FeVO3 [R-3] was studied in r2SCANh, where its mean atomic volume equals 10.0 Å^3/atom.
Within r2SCAN meta-GGA, Sr2PH [R-3m] is found to have a formation energy of -0.96 eV per atom.
U9B2N9 [Cmmm] was studied in r2SCAN meta-GGA, where its mean atomic volume equals 13.9 Å^3/atom.
W11B4P4 [P-4m2] was studied in r2SCAN meta-GGA, where its formation energy equals -0.24 eV per atom.